| Crystal | Space group | Theory | Exfoliation energy in the random phase approximation [meV/Å^2] |
|---|---|---|---|
| rhombohedral InSiS | #166 | the RPA on parting layers (on PBEsol's orbitals, with optB86b-vdW's spacing and relaxation) | 14.9 |
| 3R-tungsten disulfide | #160 | the RPA on parting layers (on PBEsol's orbitals, with vdW-DF3-opt2's spacing and relaxation) | 21.9 |
| CdI2-type platinum dioxide | - | the RPA on parting layers (on PBEsol's orbitals, with r²SCAN+rVV10's spacing and relaxation) | 26.2 |
| monoclinic Na2(NH3)H2 | #8 | the RPA on parting layers (on PBEsol's orbitals, with r²SCAN+rVV10's spacing and relaxation) | 19.6 |
| orthorhombic aluminum oxyhydroxide | #36 | the RPA on parting layers (on PBEsol's orbitals, with r²SCAN+rVV10's spacing and relaxation) | 38.3 |
| LiSbS2 | C2/m | the RPA on parting layers (on PBEsol's orbitals, with r²SCAN+D4's spacing and relaxation) | 47.8 |
| monoclinic metaarsenic acid | #15 | the RPA on parting layers (on PBEsol's orbitals, with r²SCAN+D4's spacing and relaxation) | 42.2 |
| monoclinic MgV2O4(OH)4 | #5 | the RPA on parting layers (on PBEsol's orbitals, with r²SCAN+rVV10's spacing and relaxation) | 22.8 |